Simulation summary

NaSr$_6$BiPo$_6$Te$_2$ (Fm$\bar{3}$m, cubic) by HSE06 with spin-orbit coupling → narrowing of HSE06's band gap by spin-orbit coupling 0.77 eV
MgCoS$_2$ (I$\bar{4}$2d, tetragonal) by r2SCAN → net magnetic moment 0.0 μB/atom
Rb$_3$Zr$_2$Cl$_9$ (P6$_3$/mmc, hexagonal) by HSEsol → computed band gap 1.5 eV
Li$_4$Pm$_2$TlAl (R$\bar{3}$m, rhombohedral) by r2SCAN → volume 20 Å³/atom